First-principles data

AlInAg₂O₄ (P1̄, #2), P1̄ ordering / LDA / total energy with respect to the C2/m-ordered phase -14.12 meV per atom
InSc₂Y₂N₅ (Cm, #8) / LDA (remark: doubtful: it includes the strain energy of another functional's geometry) / total energy with respect to the C2/m-ordered phase -2.714 meV per atom
In₂Sc₂YN₅ (Cm, #8) / PBE0+D3(BJ)-ATM (remark: doubtful: it includes the strain energy of another functional's geometry) / total energy with respect to the C2/m-ordered phase 7.050 meV per atom
TaAlO₄ (P1̄, #2), P1̄ ordering, 53% unlike pairs / MACE-MPA-0 (machine-learned potential) / total energy with respect to the C2/m-ordered phase 42.94 meV per atom